First-principles data

compound; symmetry; functional; result
tetragonal KBa₂AcF₈; #119; r²SCAN; "principal EFG component V_zz at the F site 0.98 ×10²¹ V/m²; F quadrupolar asymmetry parameter η_Q 0.46"
tetragonal Y₅Zn₄In; #123; r²SCAN; E_f -0.4 eV per atom